indium iron gallium fluoride (InFeGaF$_6$) in C2
functional: HISS
remark: doubtful: the k-points may have missed a band edge, or a crossing of bands
calculated energy gap: 4.95 eV

lithium gallium carbide (LiGaC) in P6$_3$/mmc
functional: HSE06@PBE
calculated energy gap: 1.90 eV

intermetallic CoPdNi$_4$ in C2/m, +1.5% [100] uniaxial strain
functional: DFT-r2SCAN
magnetic moment: 0.89 Bohr magnetons per atom

magnesium titanium tin oxide (Mg$_4$TiSnO$_8$) in P-1, -1% (001) biaxial strain
functional: PET-OMat-S (machine-learned potential)
cell volume per atom: 12.4 Å^3/atom

C$_{10}$H$_6$N$_4$O$_4$ in Fmmm, 1 GPa
functional: rVV10
remark: without LO-TO splitting
maximum zone-center phonon frequency (no LO-TO splitting): 3133 cm^-1

tin sulfide (SnS$_3$) in P2$_1$/m, 1.5 GPa
functional: rev-vdW-DF2
cell volume per atom: 22.6 Å^3/atom

strontium magnesium hydride (Sr$_2$MgH$_6$) in P-3m1
functional: DFT-PBEsol
remark: doubtful
average electron effective mass: 0.40 m_0

potassium cadmium tin iodide (K$_2$CdSnI$_6$) in R3, +1% (0001) biaxial strain
functional: GLLB-SC
calculated energy gap: 2.02 eV